## OH-terminated amorphous SiO2 (4.1 OH nm⁻²), bis(cyclopentadienyl)ruthenium adsorbed on a full inhibitor layer of (dimethylamino)trimethylsilane (bound by SiMe3(NMe2) + H* → SiC3H9* + C2H7N; 2.8 per nm²), 1.45 nm² cell, gas at 10 Pa
transition-state theory on ωB97M-V//r2SCAN+rVV10 results
remark: not checked against measurements; one patch of a glass that a learned potential made; the slab has a lower form; with estimated vibrations
log10 of the equilibrium fractional coverage by the intact molecule, ignoring reactions (250 °C): -7.0